adsorbed H2 on Ru(0001) with preadsorbed CH2CHCH2 at 2.9 per nm², 1.02 nm² surface supercell / r²SCAN+rVV10//rev-vdW-DF2 (remark: the same calculation in rev-vdW-DF2 missed its lab check on clean surfaces) / energy of adsorption (negative = exothermic): -0.59 eV